Crystal	System	Method	Result
gaseous ScCp2(NEt2)	-	PBE0-D3(BJ)	total dipole moment 0.51 D; E_HOMO -5.60 eV; calculated HOMO-LUMO separation 4.40 eV; zero-point vibrational energy 809.0 kJ/mol; S°(298 K) 532 J/(mol K); harmonic frequency of the strongest IR band 802 cm^-1
gaseous Si(OH)2(OSiH3)2	-	ωB97X-D3(BJ)	magnitude of the dipole moment 1.16 D
hydrogen–phosphorus neutral-atom pair in isolation	lowest electronic state found, positive if the P end is positive	scalar-relativistic r2SCAN	net electric dipole at a pair distance of 0.6 Å -0.94 D; net electric dipole at a pair distance of 0.7 Å -0.98 D; net electric dipole at a pair distance of 0.8 Å -0.97 D; net electric dipole at a pair distance of 0.9 Å -0.93 D; net electric dipole at a pair distance of 1 Å -0.87 D; net electric dipole at a pair distance of 1.1 Å -0.79 D
gaseous IrCp(chd)	chd: 1,3-cyclohexadiene	PBE0-D3(BJ)	total dipole moment 0.93 D; E_HOMO -5.72 eV; calculated HOMO-LUMO separation 5.52 eV; zero-point vibrational energy 551.6 kJ/mol; S°(298 K) 415 J/(mol K); harmonic frequency of the strongest IR band 3031 cm^-1